{"compound": "surface reaction CH₃CH(ads) → CH₂CH(ads) + H(ads) on the Mo/N-terminated (001) plane of β-Mo₂N", "method": "r2SCAN+rVV10//rev-vdW-DF2", "remark": "not checked against measurements", "reaction energy E_rxn, non-interacting separate adsorbates [eV]": -0.23}
{"compound": "Sc-doped zinc-blende AlN (25% of cations replaced)", "system": "zero external stress, random alloy modelled by one Al₃₆Sc₁₂N₄₈ SQS", "method": "PBEsol", "a lattice parameter [Å]": 4.494}
{"compound": "bare Ir(111)", "system": "C atom (bonded to 3 H and C) of intact adsorbed (1,3-cyclohexadiene)(methylcyclopentadienyl)iridium, coverage 0.98 per nm²", "method": "RPBE ΔSCF on r2SCAN+rVV10 geometries", "remark": "not checked against measurements; partly dissociated, with a bond stretched by over 18%", "core-level C 1s binding-energy shift (relative to C bonded to 3 H and C in gaseous Ir(MeCp)(chd), after adding the adsorbate-free surface's work function) [eV]": -0.56}
{"compound": "HfO₂:(La,Nb) in the polar Pca2₁ phase, on 12.5% and 12.5% of cation sites respectively", "system": "unstressed, one Hf₂₄La₄Nb₄O₆₄ special quasi-random structure, single-domain, long axis labelled 1, positive 3 along the polarization relative to the fluorite parent phase", "method": "LDA", "remark": "not checked against measurements", "elastic modulus C44 [GPa]": 83, "elastic modulus C55 [GPa]": 76, "elastic modulus C66 [GPa]": 117}